Calculated properties

Calculations on the dissociation of adsorbed Ni(CH<sub>2</sub>CHCH<sub>2</sub>)<sub>2</sub> into adsorbed Ni(CH<sub>2</sub>CHCH<sub>2</sub>) and CH<sub>2</sub>CHCH<sub>2</sub> on mixed Ni/Si-terminated NiSi(111) precovered with 7.8 nickel atoms per nm² (supercell area of 1.16 nm²) with r²SCAN+rVV10//rev-vdW-DF2 (remark: the same calculation in rev-vdW-DF2 missed its lab check on clean surfaces' barriers; the barrier may be far too high, as the path may not begin at the reactant's lowest pose; it binds differently on the clean surface) yield an energy of the transition state less that on the clean surface, both relative to the gas of -1.10 eV.
With PBEsol ΔSCF on r²SCAN+rVV10 geometries, we obtain for a C atom (bonded to 3 H and Al) of intact adsorbed AlHMe2 on (-111)-oriented monoclinic HfO<sub>2</sub> after surface hydroxylation (2.3 × 10¹⁴ terminal and 2.3 × 10¹⁴ bridging OH groups/cm²) (areal coverage of 0.76 per square nanometer) (remark: its lab check passed, but had no case like this; a bond of the surface opens) a core-level C 1s binding energy (from the vacuum level of the adsorbate-free surface, calibrated to one measured line) of 287.87 eV.
With PBE0-D3(BJ)/SMD//B3LYP-D4, we obtain for the hydrolysis of the Si–O bond of Si(CH<sub>3</sub>)(OH)<sub>2</sub>-OSiH<sub>3</sub> (a low-k organosilicate cluster model) in aqueous solution (in neat water with 6 additional explicit waters, associative route) (remark: this method missed its lab check) a Gibbs energy of the reactant complex relative to the separated reactants (25 °C) of 0.1 kJ/mol, a Gibbs energy of the intermediate relative to the separated reactants (adduct, 25 °C) of 84.3 kJ/mol, a Gibbs energy of the second transition state relative to the separated reactants (Si-O breaks, 25 °C) of 91.9 kJ/mol and a Gibbs energy of the product complex relative to the separated reactants (25 °C) of 20.4 kJ/mol.
Calculations on a Ga atom (bonded to 4 O at 1.87 to 1.92 Å) in amorphous In-Ga-Zn oxide (In:Ga:Zn = 1:3:2) (defect-free, quenched sample 8) with HSE06 on r²SCAN geometries (remark: such values missed their lab check; a learned potential made the glass) yield a quadrupole coupling C_Q of ⁷¹Ga of 41.3 MHz.
With r2SCAN, we obtain for B on Cu's site in amorphous Cu50Ta50 (mean over sites) (remark: not checked against measurements; a learned potential made the glass; only 1 site gave a value; sites were chosen for an easy hop of the host's atom) a binding energy to a neighbouring Cu vacancy (positive if they attract) of 0.16 eV and a barrier to hop into a neighbouring Cu vacancy of 1.10 eV.
Calculations on an N atom (bonded to H and 2 C, and to Ru of the surface) of intact adsorbed HNEt2 on pristine Ru(0001) (areal coverage of 0.99 per square nanometer) with r²SCAN ΔSCF on r²SCAN+rVV10 geometries (remark: not checked against measurements) yield a core-level N 1s binding-energy shift (relative to N bonded to H and 2 C in gaseous HNEt2, after adding the adsorbate-free surface's work function) of 0.22 eV, an initial-state part of the N 1s shift (relative to N bonded to H and 2 C in gaseous HNEt2, after adding the adsorbate-free surface's work function) of 3.13 eV and a final-state (screening) part of the N 1s shift (relative to N bonded to H and 2 C in gaseous HNEt2, after adding the adsorbate-free surface's work function) of -2.91 eV.
With r²SCAN-D4/SMD//B3LYP-D4, we obtain for the aqueous oxidation of the Si-C bond of Si(OH)F<sub>2</sub>-CH<sub>3</sub> (a cluster model of a low-k organosilicate) by peracetic acid (reactants plus 3 explicit H2O, etchant conc. 1 M, multistep oxidative route) (remark: this method missed its lab check; the change with temperature is unreliable) a log10 of the Eyring rate per bond in s⁻¹ (80 °C, 1 mol/L of etchant) of -1.3.
Calculations on a vacant Si site near the boundary between HfSiO<sub>4</sub> and a Si(001) substrate (on the Si side, 4.6 Å from interface 1 (HfSiO<sub>4</sub> on the top (001) face of Si), site with 4 Si nearest neighbors) with TASK (remark: one site in one model; a nearby site is lower; a lower state of another sort isn't counted; not converged with the cell's size; the same calculation in HSE06 missed its lab check) yield a transition level above valence band of Si (0/-1) of 0.63 eV and a transition level above valence band of Si (-1/-2) of 0.93 eV.
With ωB97M-V//ωB97X-D3(BJ), we obtain for the association complex formed by Ta(CH<sub>3</sub>)<sub>3</sub>Cl<sub>2</sub> and GeH<sub>4</sub> in the gas phase before they exchange ligands to yield TaH(CH<sub>3</sub>)<sub>3</sub>Cl and GeH<sub>3</sub>Cl (singlet state) (remark: not checked against measurements) an enthalpy at 298 K relative to the separated reactants of -6.4 kJ/mol.
With r2SCAN, we obtain for the (Si<sub>Al</sub>–H<sub>i</sub>) defect complex in alpha-Al<sub>2</sub>O<sub>3</sub> (net magnetization 1 μB (q = -1), 0 μB (q = -2), metastable geometry for q = -2) (remark: such barriers missed their lab check, and real ones can be far lower) a classical capture barrier from the configuration-coordinate curves (electron capture at charge -1) of 0.17 eV and a Marcus capture barrier (electron capture at charge -1) of 0.16 eV.
With BEEF-vdW on rev-vdW-DF2 geometries, we obtain for an ordered monolayer of the phosphonic acid C4H11O3P (R-PO(OH)2 → RPO3H* + H*, R = butyl, H* on a surface anion) on bare tetragonal SrTiO3(001), TiO2-ended (areal density 2.2 nm⁻², 2-molecule supercell) (remark: this kind of calculation missed its lab check; such changes were mostly too negative) a change in work function on coating (the step in the vacuum level, with no band bending) of -0.62 eV.
With PBEsol, we obtain for AlN in the flat-layer P6_3/mmc-type hexagonal structure (planarity imposed), with Ca on 16.7% and Sn on 16.7% of cation sites (fully relaxed Al<sub>32</sub>Ca<sub>8</sub>Sn<sub>8</sub>N<sub>48</sub> supercell, one special quasi-random structure) (remark: not checked against measurements) an energy relative to the wurtzite phase of 207.7 meV per formula unit.
With r²SCAN+rVV10, we obtain for a gain peak (mostly the antisymmetric deformation of CH3 bonded to three Mo) in the infrared difference spectrum (after less before, reacting groups only, field normal to the surface, 20 cm-1 line width) of the step OMe* → O* + CH3* (earlier: OMe is adsorbed alone) on bare Mo(110) surface (1.1 nm² surface cell) (remark: such values missed their lab check in r2SCAN+rVV10; the product may have lower forms) a harmonic wavenumber of 1266 cm-1.
Calculations on the aqueous cleavage of the Si-N bond of Si(OH)3-NHSi(CH3)3 (a cluster model of SiCN) by HF with H3O⁺ (3 further explicit waters, etchant at 1 mol/L, its parts already together, associative path) with ωB97M-V/SMD//B3LYP-D4 (remark: this method missed its lab check; ωB97M-V's Si-N barriers are far below those from measured etch rates) yield a Gibbs energy barrier at 25 °C (largest rise from the reactants or any minimum reached first) of 30.6 kJ/mol and a log10 of the Eyring rate per bond in s⁻¹ (25 °C, 1 mol/L of preassociated etchant) of 7.4.
Calculations on Br<sub>Se</sub> in alpha-Bi<sub>2</sub>Se<sub>3</sub> (substituting at Wyckoff site 6c with 3 Bi around it at a mean 2.85 Å, best-case growth environment for doping, Br at -1.17 eV and Se at -0.73 eV versus their elemental reservoirs) with r²SCAN+rVV10 with HSE06 band edges (remark: not checked against measurements) yield a formation energy with Fermi level at valence band top (charge +1) of -0.47 eV and a formation energy with Fermi level in mid gap of -0.07 eV.
Calculations on an isolated Pt adatom on a 1T-ZrS<sub>2</sub> monolayer with HSE06+D3(BJ)//r²SCAN+rVV10 (remark: the same calculation in r2SCAN+rVV10 missed its lab check on metal adatoms) yield an adsorption energy from the free atom (negative if bound) of -4.815 eV.